Calculated properties

- cubic Y2O3, O–O complex (O_i–O_i), charge -2, atom: Y with 7 O at 2.16 to 2.48 Å, 2.2 Å from the defect: HSE06 ΔSCF on r2SCAN geometries (remark: such values missed their lab check, which had only other elements) Y 3d BE shift referenced to the same crystallographic site in the pristine host -0.96 eV, Y 3d core-level binding energy shift relative to the average over Y sites in the perfect crystal -0.99 eV